TiNb₂ (Cmcm), (001) slab, film 4.7 angstroms in thickness by DFT-PBEsol -> density of states within about 0.2 eV of the Fermi level 1.262 states/eV per atom